Simulation summary

tungsten substituted for nickel at the (101) twin boundary in MnP-structured NiSi, 0.99 at/nm² of solute; r²SCAN + Landauer transport (remark: this method missed its lab check on pure metals' clean boundaries; a lower structure may exist; may not be converged); solute-induced increase in specific grain boundary resistance 0.32 fΩ m²; Sharvin-corrected specific resistance 2.00 fΩ m²; mean electron reflection probability 55.5 %; areal Landauer conductance 0.2778 ×10¹⁵ S/m²
Sn at the Σ3 (111)[1-10] symmetric tilt grain boundary (coherent twin) in fcc Ir, substituting for Ir, 5.21 solute atoms per nm²; PBEsol + Landauer transport (remark: the same calculation in r2SCAN missed its lab check on pure metals' clean boundaries; may not be converged); solute-induced increase in specific grain boundary resistance 0.43 fΩ m²; Sharvin-corrected specific resistance 0.526 fΩ m²; mean electron reflection probability 50.2 %; areal Landauer conductance 0.9542 ×10¹⁵ S/m²
Mn at the (221)[1-10] Σ9 STGB of fcc Rh, substitutional (Rh replaced), solute loading 2.31 atoms per nm²; r²SCAN + Landauer transport (remark: this method missed its lab check on pure metals' clean boundaries; what a magnetic solute adds depends strongly on the functional; may not be converged); solute-induced increase in specific grain boundary resistance 0.093 fΩ m²; Sharvin-corrected specific resistance 0.497 fΩ m²; mean electron reflection probability 52.9 %; areal Landauer conductance 1.064 ×10¹⁵ S/m²
Zn at the Σ3 (112)[1-10] symmetric tilt grain boundary (coherent twin) in bcc W, substituting for W, 1.36 solute atoms per nm²; PBEsol + spin-orbit coupling + Landauer transport (remark: the same calculation in r2SCAN missed its lab check on pure metals' clean boundaries; the functionals differ widely on the added resistance; may not be converged); solute-induced increase in specific grain boundary resistance 0.080 fΩ m²; Sharvin-corrected specific resistance 1.27 fΩ m²; mean electron reflection probability 49.8 %; areal Landauer conductance 0.3926 ×10¹⁵ S/m²